formula	case	theory	remark	adsorbed-product state energy with respect to the isolated reactants [eV]	reaction energy to the fully separated products, referenced to the separated reactants [eV]
amorphous Si3N4 with surface densities of 4.3 NH2 and 4.3 NH per nm²	reaction [C6H5S]* + Ru(tmm)(CO)3 → [C6H5S]Ru(tmm)(CO)2* + CO (Ru(tmm)(CO)3 = tricarbonyl(trimethylenemethane)ruthenium) at a full inhibitor layer of benzenethiol (bound by PhSH + NH2* → C6H5S* + NH3; 3.4 per nm²), 1.16 nm² of surface per supercell	optB88-vdW//r2SCAN+rVV10	not checked against measurements; its edge-sharing tetrahedra may be unusually reactive; one patch of a glass that a learned potential made; the slab has a lower form	1.85	1.99